Computed values

* AuCu2AsSeS3 (Cm): DFT-LDA (remark: doubtful: it includes the strain energy of another functional's geometry) ΔH_mix relative to AuCu₂AsS₄ (P-42m) and AuCu₂AsSe₄ (P-42m) 1.286 meV atom⁻¹
* AsAuCu₂S₂Se₂ (Cmm2): DFT-LDA (remark: doubtful: it includes the strain energy of another functional's geometry) ΔH_mix relative to AuCu₂AsS₄ (P-42m) and AuCu₂AsSe₄ (P-42m) 3.210 meV atom⁻¹